Calculated properties

Q: What does PBE give for the (100) surface of Cu3SbSe4 (I-42m) (8.6 Å film)?
A: The mean distance to the nearest neighbour is 2.409 Å, the distance between the film's outermost nuclei is 8.398 Å and the shortest distance between two atoms is 2.333 Å.

Task: estimate the PBEsol result for the (11-20) surface of WN (P63mc) (7.2 Å film).
Answer: mean distance to the nearest neighbour 1.981 Å, distance between the film's outermost nuclei 6.032 Å and shortest distance between two atoms 1.930 Å

Task: estimate the PBE result for the (100) surface of Nb$_{2}$As$_{3}$P (No. 12) (thickness t = 4.6 Å).
Answer: mean distance to the nearest neighbour 2.603 Å, distance between the film's outermost nuclei 2.871 Å and shortest distance between two atoms 2.430 Å

Task: estimate the PBEsol result for the (110) surface of NiCuZn$_{2}$ (No. 47) (thickness t = 10.4 Å).
Answer: mean distance to the nearest neighbour 2.489 Å, distance between the film's outermost nuclei 8.559 Å and shortest distance between two atoms 2.429 Å